diffusion of the interstitial N in bulk tetragonal MoSi2
functional: RPBE
remark: the same calculation in r2SCAN missed its lab check
migration activation energy: 0.87 eV

theta-Al2O3 (C2/m), Ni migration by the interstitial mechanism, path: the lowest for long-range travel along one line, charge 0
functional: HSE06
remark: not checked against measurements
migration barrier Em: 0.48 eV
volume of migration, defined as +∂Em/∂p: -0.9 Å³
biaxial strain sensitivity of the activation energy for migration, (001) plane, tension positive: 35 meV/%
slope of the hopping barrier versus tensile strain for uniaxial loading along [100]: -4 meV/%

tantalum (Im3̄m, No. 229), calcium diffusion by exchange with a vacancy, on Ta's site, paired with a vacancy of Ta
functional: RPBE on r²SCAN geometries
remark: not checked against measurements
3D migration barrier: 0.92 eV
highest saddle-point energy for solute jumps, relative to the most stable solute–vacancy pair: 0.12 eV

Nb₄N₃ (I4/mmm, No. 139), palladium interstitial migration
functional: RPBE on r²SCAN geometries
remark: not checked against measurements
migration barrier within the (001) plane: 3.00 eV
upper bound on the migration barrier for three-dimensional diffusion: 3.72 eV
transition-state solution energy of Pd, highest saddle, vs. elemental bulk Pd: 6.92 eV

rhenium (P6₃/mmc, No. 194), lanthanum diffusion by exchange with a vacancy, on Re's site, paired with a vacancy of Re
functional: PBEsol on r²SCAN geometries
remark: not checked against measurements
3D migration barrier: 2.67 eV
highest saddle-point energy for solute jumps, relative to the most stable solute–vacancy pair: 2.67 eV

dititanium nitride (P4₂/mnm, No. 136), vanadium interstitial migration
functional: RPBE on r²SCAN geometries
remark: not checked against measurements
migration energy along [001]: 0.31 eV
3D migration barrier: 1.28 eV
transition-state solution energy of V, highest saddle, vs. elemental bulk V: 4.96 eV

trinickel silicide (Pm3̄m, No. 221), molybdenum diffusion by exchange with a vacancy, on Ni's site, paired with a vacancy of Ni
functional: optB86b-vdW on r²SCAN geometries
remark: not checked against measurements; an upper bound; activation energies built on it missed their lab check
3D migration barrier: 0.97 eV
highest saddle-point energy for solute jumps, relative to the most stable solute–vacancy pair: 0.59 eV

diffusion of the pair of substitutional Al and a vacancy on Si sites along the Σ5 (310)[001] symmetric tilt grain boundary in fluorite NiSi2
functional: r²SCAN
remark: not checked against measurements; a lower path may exist
migration energy along [001]: 1.51 eV
migration energy along [13̄0]: 1.71 eV
migration barrier along the easiest direction, referenced to bulk: 0.07 eV
migration barrier in the easiest direction minus the bulk's, plus the segregation energy: 0.53 eV

diffusion of the N vacancy along the Σ9 (221)[1-10] symmetric tilt grain boundary in rock-salt TiN
functional: PBEsol
remark: not checked against measurements
migration energy along [11̄0]: 1.22 eV
migration energy along [114̄]: 2.52 eV
migration barrier along the easiest direction, referenced to bulk: -2.49 eV
migration barrier in the easiest direction minus the bulk's, plus the segregation energy: -2.75 eV

zirconium diboride (P6/mmm, No. 191), beryllium interstitial migration
functional: optB86b-vdW on r²SCAN geometries
remark: not checked against measurements
migration barrier within the (001) plane: 1.34 eV
3D migration barrier: 1.67 eV
energy of the true interstitial relative to the lowest-energy configuration, in which it occupies a host site: 0.10 eV
direct interstitial hopping barrier (no intermediate substitutional configuration): 1.24 eV

B1 magnesium oxide, iron interstitial migration, path: the lowest for long-range travel, charge 0
functional: r²SCAN
remark: not checked against measurements
migration barrier Em: 0.08 eV

bromellite (beryllium oxide), gold interstitial migration, path: the lowest for long-range travel within one plane, charge +1
functional: r²SCAN
remark: not checked against measurements
migration barrier Em: 1.19 eV